First-principles data

initially bare α-Al2O3(1-102), after adsorbing 8.2 HF per nm², 1.22 nm² cell by r2SCAN+rVV10 -> number of severed backbonds in the slab cell 0
rearranged form of amorphous Si3N4 with F and NH, after adsorbing 1.7 HF per nm², removal of one surface atom as SiF4(g), 1.16 nm² cell by r2SCAN+rVV10 (remark: not checked against measurements; a rebuilt layer, which a real surface needn't reach; an upper bound; one patch of a glass that a learned potential made) -> energy of removal at the most favourable site found, using surface ligands where any are needed 6.36 eV
α-cristobalite SiO2(101) with 4.9 single silanols per nm², band of the antisymmetric C-H stretch of CH3 bonded to Si (4 modes per cell) at the reacting site after the step O-H* + SiMe3(OEt) → O-SiMe2(OEt)* + CH4, 1.6 nm² cell by GGA-PBEsol (remark: the product may have lower forms) -> ⟨d⟩ of the stretching bonds 1.104 Å
a-In-Ga-O (cation ratio In:Ga = 1:5), Ga atom (bonded to 4 O at 1.83 to 1.90 Å), defect-free, quenched sample 6 by LAK on r2SCAN geometries (remark: such values missed their lab check; a learned potential made the glass) -> C_Q(⁷¹Ga) 14.9 MHz
gas-phase formation of NiH(CH₂CHCH₂) and GeH₃CH₂CHCH₂ from Ni(CH₂CHCH₂)₂ and GeH₄ via ligand exchange by PBE0-D3(BJ)//ωB97X-D3(BJ) (remark: not checked against measurements; the saddle lies below the separated products) -> enthalpy barrier at 298 K with respect to the free reactants on the singlet potential energy surface 73.4 kJ mol⁻¹
reaction SiCl* + H* → HCl* + Si* on Ni-terminated δ-Ni2Si(100) (axes b < a < c) precovered with 15.3 Si per nm², 1.05 nm² cell by optB88-vdW//rev-vdW-DF2 (remark: not checked against measurements; the surface itself rearranges) -> ΔE_rxn (species adsorbed separately) 1.36 eV
unfunctionalized GaN(10-10), ordered monolayer of the carboxylic acid C12H24O2 (R-COOH → RCOO* + H*, R = undecyl, H* on a surface anion), 3.04 molecules per nm², 1 per cell by optB88-vdW on rev-vdW-DF2 geometries (remark: not checked against measurements) -> average reaction energy per adsorbate (uncoated surface and gas as reference, negative = favourable) -4.68 eV
Ru (ruthenium metal) (space group #225), under a constant hydrostatic pressure of 8 GPa by RPBE -> lattice parameter along the a axis 3.796 Å
m-zirconium oxide, Si replacing Zr next to Nb replacing Zr, charge -1, spin 1, about C1 symmetry, nucleus: Si with 4 O at 1.65 to 1.69 Å, part of the defect, 3.6 Å from the atom with the most spin by DD-PBE0 on HSE06 geometries -> net spin within the atom's Voronoi cell 0.008 electrons
the first transition state in the aqueous cleavage of the Si-O bond of Si(OH)2F-OSiH3 (a cluster model of SiO2) by water, 6 further explicit waters, in pure water, associative path; at this point: Si-O forms by ωB97M-V/SMD//B3LYP-D4 -> Si(central)–O(leaving) Wiberg index 0.72, partial charge on the central Si from IAO population analysis 1.94 e, leaving-oxygen IAO charge -1.02 e, Si-O Wiberg bond order (forming bond) 0.24
atomic Al adsorbed on Al-terminated RuAl(100) precovered with 14.9 Al per nm², 1.07 nm² cell by rev-vdW-DF2 (remark: the layer is metastable) -> nearest-neighbour distance from adsorbate Al to surface Al 2.71 Å
OH-on-Ga, H-on-As terminated GaAs(110) at one adsorbate per top atom, etch step *Ga + *OH + HCl(g) + H2O(g) → *Ga-Cl + H2O(g) + H2O(g) (HCl turning OH into H2O, with H2O as the proton's relay), 1.35 nm² cell by r2SCAN+rVV10 (remark: not checked against measurements; a better way to the gas may need less; the surface is metastable, as it has a lower form) -> energy to desorb both gaseous products 1.41 eV
bare hexagonal La2O3(0001), ordered monolayer of the phosphonic acid C6H7O3P (R-PO(OH)2 → RPO3H* + H*, R = phenyl, H* on a surface anion), 3.74 molecules per nm², 2 per cell by rev-vdW-DF2 (remark: not checked against measurements; protons moved, so the layer isn't quite the equation's product; includes a rearrangement of the surface) -> average reaction energy per adsorbate (uncoated surface and gas as reference, negative = favourable) -3.80 eV, reaction energy per unit area relative to the uncoated surface and gas-phase molecules (negative = favorable) -14.2 eV/nm²
monoclinic hafnium dioxide (space group #14), interstitial Ag atom, charge 0, spin 1/2, about C1 symmetry, nucleus: O with 4 Hf at 2.11 to 2.32 Å, 2.9 Å from the atom with the most spin by DD-PBE0 on HSE06 geometries (remark: this charge is never the stable one) -> ¹⁷O A_iso -13.5 MHz, uniaxial hyperfine constant b of the oxygen-17 nucleus (A∥ = a + 2b) -7.14 MHz, ¹⁷O nuclear quadrupole coupling e²Qq/h 0.51 MHz, net spin within the atom's Voronoi cell 0.066 electrons
clean Co(0001) surface, C atom (in CH3; bonded to 3 H, and to 3 Co of the surface) of the adsorbed product of the step AlMe3 → AlMe2* + Me*, coverage 1.19 per nm² by PBEsol ΔSCF on r2SCAN+rVV10 geometries (remark: not checked against measurements; the product may have lower forms) -> ΔBE(C 1s) vs. C bonded to 3 H and Al in AlMe3(g) (adsorbate-free surface work function added) -0.53 eV
Ge(001) 2×1 surface without co-adsorbates, reaction BCl* → B* + Cl* (decomposition of an adsorbed fragment; the group's Cl moves to a surface Ge atom that is bonded to its site) bridging neighbouring atoms of two dimers in one row (Ge and Ge), 2.56 nm² cell by HSE06-D3(BJ)//r2SCAN+rVV10 (remark: r2SCAN+rVV10 missed its lab check on barriers; the reference surface relaxed to a lower form; the surface rearranged as it relaxed) -> activation energy barrier (Ea) 1.58 eV, backward reaction barrier 0.89 eV